Simulation summary

crystal, symmetry, functional, computed E_g^dir [eV]
Ga3Al2P2Sb3, I-4m2, HSE06, 0.909